DFT results

* free-standing graphene sheet with a six-atom vacancy (one ring), N substituted at its 6 edge sites and one NO molecule on top, at the bottom of the physisorption potential well: rev-vdW-DF2 on r2SCAN+rVV10 geometries (remark: the spin state depends on the k-mesh) net magnetic moment 0.49 Bohr magnetons
* W(110) (clean), band of the W-O stretch of O bonded to Mo and three W (mixed with the Mo-O stretch of O bonded to Mo and three W; the 2nd highest in wavenumber of 3 such; 2 modes per cell) at the reacting site after the step MoO2Cl* → MoO2* + Cl* (earlier: MoO2Cl2 dissociates at its bond to Cl), A_cell = 1.1 nm²: r2SCAN+rVV10 (remark: such values missed their lab check in r2SCAN+rVV10; other bonds also changed, which the equation doesn't show; the product may have lower forms) intensity-weighted mean harmonic frequency 398 cm-1
* H-decorated O vacancy near the interface of amorphous SiO₂ on amorphous InGaZnO₄ (interface model 2), 1.2 Å into the a-InGaZnO₄ from interface 1: r2SCAN (remark: one site in one model; the defect moves or rebonds away from this site; a lower state of another sort isn't counted; an unsure charge correction; a lower structure may be missing; the passivant doesn't stay bonded at the defect; its depth differs with its charge; not checked against measurements) reaction energy of passivation with H₂ as the atomic reservoir, EF at midgap of amorphous InGaZnO₄ (negative if exothermic) -1.24 eV
* monoclinic zirconium(IV) oxide [P2₁/c], chlorine replacing oxygen next to fluorine replacing oxygen, charge +1, spin 1/2, on the O site with 3 Zr at a mean 2.09 Å and the O site with 3 Zr at a mean 2.09 Å, about C1 symmetry, nucleus: Zr with 7 O at 2.05 to 2.26 Å, 3.23 Å from the atom with the most spin: HSE06 (remark: not checked against measurements) ⁹¹Zr quadrupole coupling constant CQ -31.5 MHz, η 0.70
* TS of the protolysis SiBr₄(g) + HN(CH₃)₂(g) → SiBr₃N(CH₃)₂(g) + HBr(g), on the S = 0 spin surface: ωB97X-D3(BJ) breaking silicon–bromine bond distance 3.12 angstrom, Mayer bond order for the Si-Br bond being cleaved 0.29, breaking hydrogen–nitrogen bond distance 1.08 angstrom, Mayer bond order for the H-N bond being cleaved 0.73, forming Si–N bond length 1.84 angstrom, Mayer bond order of the forming Si-N bond 0.91
* cubic HfN (hafnium(III) nitride) [Fm3̄m], osmium interstitial: PBEsol on r2SCAN geometries (remark: not checked against measurements; it pushes an atom of N off its site) dissolution energy of Os, referenced to bulk Os 10.88 eV
* Er-substituted Pbca ZrO₂ (antipolar orthorhombic), Er/(all cations) = 6.25%, compensating O vacancy site fraction = 1.56%, in-plane lattice fixed to the polar phase's (111) plane at 0% biaxial strain, most stable orientation of this phase, one Zr₃₀Er₂O₆₃ special quasirandom structure: r2SCAN+rVV10 ECN of Er 6.4, average bond distance of Er to its bonded neighbors 2.250 angstrom, ECN of Zr 6.7, average bond distance of Zr to its bonded neighbors 2.148 angstrom, ECN of O 3.4, average bond distance of O to its bonded neighbors 2.151 angstrom
* unmodified gold (111), ordered monolayer of the phosphonic acid C11H25O4P (R-PO(OH)2 → RPO3H* + ½ H2, R = 11-hydroxyundecyl), molecules packed at 4.58 per nm², 1 to a cell: optB88-vdW on rev-vdW-DF2 geometries (remark: not checked against measurements; noisy by about 0.05 eV; without the herringbone reconstruction) surface work function prior to functionalisation 5.46 eV
* single-layer CuBiP₂Se₆ with the CuInP₂S₆ structure, antipolar, every other row of unit cells flipped, at the polar lattice constant: r2SCAN (remark: not checked against measurements) E − E_polar 10.2 meV per 10-atom cell
* bixbyite yttrium sesquioxide, aluminum replacing yttrium next to nitrogen replacing oxygen, charge +2, spin 1/2, on the Y site with 6 O at a mean 2.28 Å, about C1 symmetry, nucleus: O with 3 Y at 2.18 to 2.20 Å, 2.99 Å from the atom with the most spin: r2SCAN on HSE06 geometries (remark: in a test radical the isotropic part was over 25% off the all-electron value) isotropic part of the ¹⁷O hyperfine tensor -8.10 MHz, anisotropic part b of the ¹⁷O hyperfine interaction (A∥ = a_iso + 2b) -4.14 MHz
* IrO2 [P42/mnm], Zr on Ir's site: r2SCAN (remark: not checked against measurements) defect formation energy of dissolved Zr, chemical potentials fixed by bulk Zr and bulk Ir -7.08 eV
* unmodified AlN (101̄0) surface, ordered monolayer of the alcohol C8H18O (R-OH → RO* + H*, R = octyl, H* on a surface anion), molecules packed at 2.59 per nm², 2 to a cell: r2SCAN+rVV10 on rev-vdW-DF2 geometries (remark: this kind of calculation missed its lab check; such changes were mostly too negative) coating-induced work function change Δφ from the vacuum level shift under flat-band conditions -0.32 eV